formula	case	theory	remark	(+1/0) charge transition level above the VBM of 4H-SiC [eV]	EC − ε(+1/0) of 4H-SiC [eV]	+1/0 trap level above the valence band edge of amorphous SiO₂ [eV]	conduction band minimum of amorphous SiO₂ minus the (+1/0) charge transition level [eV]
interstitial H defect in the near-interface region of a SiO₂/4H-SiC(112̄0) stack	4H-SiC side of interface 1, 6.8 Å deep, C_1Si_1 in the +1 state, Si_4 in the -1 state	DFT-HSE06	one site in one model; a metastable level; this method missed its lab check	2.40	0.73	4.78	2.69